Computed values

PBEsol predicts that the band of the O-H stretch of weakly hydrogen-bonded OH bonded to Si (one mode per cell) at the reacting site before the step O-Ru(C5H5)* + H2O + H2O → O-Ru(OH)* + CpH + H2O (earlier: RuCp2 binds at O-H and loses Cp as CpH) on (101)-oriented alpha-cristobalite SiO₂ with 4.9 Q3 Si-OH surface sites per nm² (lateral cell size 1.6 nm²) (remark: not checked against measurements; rough, from few k-points) has an infrared intensity (per cell, summed over both in-plane directions) of 540 km/mol.